DFT results

## calcium peroxide (C2/c, #15)
r2SCAN+rVV10 results
ρ_calc: 3.19 g/cm3
energy relative to competing phases: 7 meV/atom
crystal binding energy relative to isolated atoms: 4.86 eV atom⁻¹
experiment: CaO2 (I4/mmm): density 3.23 g/cm³

## Ba2ZrNbO6 (R-3m)
r2SCAN meta-GGA results
ρ_calc: 6.15 g/cm3
energy relative to competing phases: 126 meV/atom
crystal binding energy relative to isolated atoms: 6.55 eV atom⁻¹

## Hg4TeS3 (Pmn21)
r2SCAN+rVV10 results
ρ_calc: 7.70 g/cm3
energy relative to competing phases: 46 meV/atom
crystal binding energy relative to isolated atoms: 2.01 eV atom⁻¹

## cubic cesium strontium bromide (Pm-3m, #221)
r2SCAN+rVV10 results
ρ_calc: 3.70 g/cm3
energy relative to competing phases: 43 meV/atom
crystal binding energy relative to isolated atoms: 3.68 eV atom⁻¹

## Li2H3IO6 (P6_3, #173)
r2SCAN+rVV10 results
ρ_calc: 3.69 g/cm3
energy relative to competing phases: 9 meV/atom
crystal binding energy relative to isolated atoms: 3.56 eV atom⁻¹

## CsCu3Co4Mn2O12 (C2/m, #12)
r2SCAN+U results
ρ_calc: 5.35 g/cm3
energy relative to competing phases: 18 meV/atom

## VO(PO4) (P42/mbc)
r2SCAN meta-GGA results
ρ_calc: 3.01 g/cm3
energy relative to competing phases: 11 meV/atom
crystal binding energy relative to isolated atoms: 5.60 eV atom⁻¹

## TiFe3Co2N (P4/mmm, #123)
r2SCAN meta-GGA results
ρ_calc: 7.30 g/cm3
energy relative to competing phases: 159 meV/atom
crystal binding energy relative to isolated atoms: 5.24 eV atom⁻¹
total density of states (TDOS) at E_F: 0.54 per eV per atom